Q: What does PBE0-D3(BJ) give for the gas-phase reaction CF2 → CF + F?
A: The length of the C-F bond to the dissociating ligand before dissociation is 1.296 angstrom, the overall Wiberg-Mayer bond order between the leaving ligand and the rest of the complex is 1.15, the relaxed force constant of the bond that breaks is 601 N/m, the q_Bader(leaving ligand) in the reactant is -0.68 e and the vertical electronic dissociation energy (unrelaxed fragments) is 518 kJ mol⁻¹.